Calculated properties

Q: What does r2SCAN meta-GGA give for Fe5Ni3Ir3Ga (C2, monoclinic) (remark: doubtful)?
A: The enthalpy of formation is -0.2 eV atom⁻¹.

Q: What does WC give for the (110) face of HfPdCuIn (F-43m, cubic) (13.6 Å thick film)?
A: The E_vac − EF is 4.3 eV.

Task: estimate the DFT (PBEsol) result for Ta2Rh5Ni (Pbam).
Answer: density of electronic states g(E) within roughly 0.4 eV on either side of the Fermi level 0.642 states/eV per atom

Q: What does PET-MAD-S 1.6 (machine-learned potential) give for a neutral Ir vacancy in LaIr3Zn2 (P6/mmm) (36-atom cell, from the pure elements)?
A: The energy of formation is 1.3 eV.

Q: What does vdW-DF-cx give for the (110) face of Y3NbRu4 (P4/mmm, tetragonal) (11.6 Å thick film)?
A: The density of electronic states g(E) within roughly 0.2 eV on either side of the Fermi level is 0.772 states/eV per atom.

Q: What does SCAN+rVV10 give for zirconium replacing mercury in tiemannite (mercury selenide) (1 of 16 replaced) (remark: doubtful: it includes the strain energy of another functional's geometry)?
A: The substitution energy is -1.6 eV.

Task: estimate the r2SCAN meta-GGA result for a neutral vacant bismuth site in Ra2CdBi2 (Ibam, orthorhombic) (calculated in a cell of 30 atoms).
Answer: maximum change in position of a host atom 0.464 Å

Q: What does DFT (PBEsol) give for Co3Ru3Ge2Si (P-62m)?
A: The enthalpy of formation is -0.1 eV atom⁻¹.

Q: What does r2SCAN meta-GGA give for the (100) face of HfCrN (P4/nmm, tetragonal) (9.3 Å thick film) (remark: doubtful)?
A: The specific surface energy is 2.4 J m-2.

Q: What does r2SCAN meta-GGA give for a neutral vacant platinum site (site 3 of 4) in Sc2TiPt9 (P4/mmm, tetragonal) (calculated in a cell of 24 atoms)?
A: The average displacement of first-nearest-neighbor atoms away from the defect site is -0.013 Å and the maximum change in position of a host atom is 0.026 Å.

Q: What does DFT (PBEsol) give for fluorine replacing nitrogen in La3ZnN (R-3c, rhombohedral) (1 of 6 replaced)?
A: The substitution energy is -2.2 eV.

Task: estimate the optPBE-vdW result for zirconium replacing lanthanum in lanthanum fluoride (P63/m, hexagonal) (1 of 12 replaced).
Answer: cell spin magnetic moment 1 μB and largest on-site spin moment 0.574 μB

Q: What does DFT-LDA give for lanthanum replacing uranium in C15 UIr2 (1 of 8 replaced) (remark: doubtful)?
A: The cell spin magnetic moment is 6.133 μB.

Q: What does HSE06 hybrid DFT give for Zr4CoAg (P4/mmm, tetragonal)?
A: The density of electronic states g(E) within roughly 0.2 eV on either side of the Fermi level is 0.410 states/eV per atom, the spin polarization P close to the Fermi level is -23.15 % and the largest on-site spin moment is 1.700 μB.

Q: What does MACE-MPA-0 (machine-learned potential) give for tellurium replacing phosphorus in AsP (R-3m, rhombohedral) (1 of 26 replaced) (remark: doubtful: it includes the strain energy of another functional's geometry)?
A: The substitution energy is 0.5 eV.

Task: estimate the r²SCAN+D3(BJ)-ATM result for N substituting for C (4-fold site) in GeSi3C3Sn (Amm2) (1 in 12).
Answer: density of electronic states g(E) within roughly 0.4 eV on either side of the Fermi level 0.062 states/eV per atom

Task: estimate the rev-vdW-DF2 result for the (010) face of Ir2Ni (Immm, orthorhombic) (12.9 Å thick film) (remark: doubtful: it includes the strain energy of another functional's geometry).
Answer: specific surface energy 3.1 J m-2

Q: What does HSE06 hybrid DFT give for TaNb2Mo9 (Immm, orthorhombic)?
A: The density of electronic states g(E) within roughly 0.4 eV on either side of the Fermi level is 0.417 states/eV per atom and the mixing energy relative to NbMo3 and TaMo3 in the Fm-3m structure is -0.112 meV per atom.

Q: What does r2SCAN meta-GGA give for a neutral Al vacancy (site 3 of 6) in Ir3RhAl6 (P3m1) (30-atom cell)?
A: The density of electronic states g(E) within roughly 0.4 eV on either side of the Fermi level is 0.399 states/eV per atom.

Task: estimate the HSE06 hybrid DFT result for Y2Se2Te (Immm, orthorhombic).
Answer: calculated band gap 2.2 eV

Task: estimate the r2SCAN meta-GGA result for the (101) face of V8Ru (I4/mmm, tetragonal) (8.4 Å thick film).
Answer: average distance from each atom to its closest neighbor 2.457 Å, slab thickness d between the centres of the outermost atoms 7.167 Å and minimum atomic pair distance r_min 2.393 Å

Q: What does PBEsol+DMFT give for the (10-10) face of CuAuO2 (P63/mmc, hexagonal) (7.7 Å thick film)?
A: The calculated band gap is 0.0 eV.

Task: estimate the vdW-DF-C09 result for GaBAsSb (Pmm2).
Answer: density of electronic states g(E) within roughly 0.4 eV on either side of the Fermi level 0.063 states/eV per atom

Q: What does HSE12 give for a (010)-oriented slab of NbPd2 (t ≈ 10 Å, outermost Pd atoms replaced with Pt)?
A: The E_vac − EF is 4.6 eV.

Task: estimate the HISS result for a 2D slab of Ac2SiBr2 (P-3m1, trigonal) (2-layer-thick film).
Answer: calculated band gap 1.0 eV

Task: estimate the mBEEF result for bismuth replacing copper in dicalcium cuprate (Immm, orthorhombic) (doped with 11.1% bismuth).
Answer: density of electronic states g(E) within roughly 0.4 eV on either side of the Fermi level 0.153 states/eV per atom

Task: estimate the optB88-vdW result for Hf6Sn2Ge (P-62m, hexagonal).
Answer: density of electronic states g(E) within roughly 0.2 eV on either side of the Fermi level 0.349 states/eV per atom

Q: What does HSE06 hybrid DFT give for a neutral Li interstitial in Ba4Bi2O (P21/m) (28-atom cell, from the pure elements) (remark: doubtful: it includes the strain energy of another functional's geometry)?
A: The energy of formation is 0.7 eV.

Q: What does HSE06 hybrid DFT give for SnCd3S4 (I-42m, tetragonal)?
A: The calculated band gap is 2.0 eV.

Task: estimate the r2SCAN meta-GGA result for a neutral vacant magnesium site (site 3 of 3) in Mg3CdZn2Se6 (Cm, monoclinic) (calculated in a cell of 36 atoms).
Answer: cell spin magnetic moment 2 μB and largest on-site spin moment 0.300 μB

Task: estimate the r2SCAN meta-GGA result for a substitutional gold impurity in platinum (I4/mmm, tetragonal) (1 of 32 replaced).
Answer: density of electronic states g(E) within roughly 0.4 eV on either side of the Fermi level 1.040 states/eV per atom

Q: What does r2SCAN meta-GGA give for Ge substituting for Al in L12 TiAl3 (Pm-3m) (1 in 24) (remark: doubtful)?
A: The substitution energy is 0.7 eV.